crystal	system	functional	remark	mean length of the stretching bonds [Å]
α-cristobalite SiO2(101) surface with 4.9 single silanol groups per nm²	band of the O-H stretch of weakly hydrogen-bonded OH bonded to Hf and Si (one mode per cell) at the reacting site after the step O-HfCl3* + H → O-HfCl2* + HCl (earlier: HfCl4 binds at O-H and loses Cl as HCl), 1.6 nm² supercell	rev-vdW-DF2	the product may have lower forms	0.987